DFT results

Au5InSb2 (space group P21/m, No. 11) / HSE06 (remark: doubtful: it includes the strain energy of another functional's geometry) / formation energy 0.01 eV/atom
perovskite GaYO3 (space group Pnma, No. 62) / HSE06 / formation energy -2.85 eV/atom
PtSSe (space group Pm, No. 6) / rVV10 / formation energy -0.40 eV/atom
CoLaC (space group P21/c, No. 14) / HSE06 (remark: doubtful: it includes the strain energy of another functional's geometry) / formation energy -0.02 eV/atom
Ni3GeSi (space group P-6m2) / SevenNet-0 (machine-learned potential) / formation energy -0.41 eV/atom
GaCoRuTa (space group F-43m, No. 216) / r2SCAN / formation energy -0.43 eV/atom
Ag3BiO4 (space group P-43n) / MACE-MPA-0 (machine-learned potential) / formation energy -0.52 eV/atom
ZnRh5Mg4 (space group P4/mmm, No. 123) / PET-OMAD-S (machine-learned potential) / formation energy -0.39 eV/atom